{"formula": "Co in place of Si at the WSi2(110) (tetragonal) / TiN(111) (Ti-terminated) coincidence interface", "case": "one solute atom per 0.71 nm², matched at 4:9 surface cells, rotated by 0.2°, TiN strained by 1.2% and 0.4%", "xc": "DFT (PBEsol)", "remark": "the same calculation in r2SCAN missed its lab check; an idealized interface, with no sites tried inside the TiN; the conductor would break within itself first", "solute-induced change in the work of separation per solute atom in the Rice-Wang model, solute on the WSi2 side after fracture (negative = embrittling) [eV]": -0.85}
{"formula": "GaN", "case": "Sc(Ga)–N(i) center, charge +1, spin 1, about Cs symmetry, nucleus: Ga with 4 N at 1.90 to 1.93 Å, 1.93 Å from the atom with the most spin", "xc": "r2SCAN on HSE06 geometries", "remark": "the isotropic part lacks core polarization; in a test radical the isotropic part was over 25% off the all-electron value", "A_iso(⁶⁹Ga) [MHz]": 45.0, "⁶⁹Ga anisotropic hyperfine parameter b (A∥ = a + 2b) [MHz]": 13.7}
{"formula": "the reaction SiH2I2* → SiHI2* + H* on Si-terminated NbSi2(10-12) precovered with 7.8 CH3 per nm²", "case": "1.53 nm² cell", "xc": "rev-vdW-DF2", "remark": "this method missed its lab check on clean surfaces' barriers; the surface itself rearranges; the layer rearranges into a higher form than its reference, and a lower one may exist; an adsorbate has partly split; may include a further rebuilding of the surface", "reverse Ea relative to isolated adsorbed products [eV]": 1.60}
{"formula": "gas-phase protolysis Ru(acac)2(CO)2 + N2H4 → Ru(NH2NH)(acac)(CO)2 + Hacac", "case": "Hacac: acetylacetone (enol), acac: acetylacetonate", "xc": "ωB97M-V//ωB97X-D3(BJ)", "Eckart tunneling correction factor for the highest transition state at 100 °C": 1, "Eckart tunneling correction factor for the highest transition state at 200 °C": 1, "Eckart tunneling correction factor for the highest transition state at 300 °C": 1, "Eckart tunneling correction factor for the highest transition state at 400 °C": 1}